{"formula": "Ga₄NPAs₂", "sg": "C2", "xc": "r2SCAN meta-GGA", "E_f [eV per atom]": -0.32}
{"formula": "Hf₂C", "sg": "P3̄m1", "xc": "HSE06 hybrid DFT", "density of electronic states g(E) within roughly 0.2 eV on either side of the Fermi level [states/eV per atom]": 0.490, "average vF [10⁵ m/s]": 4.291, "elastic constant C11 [GPa]": 346.6, "elastic constant C12 [GPa]": 68.01, "elastic constant C13 [GPa]": 50.96, "elastic constant C33 [GPa]": 291.8}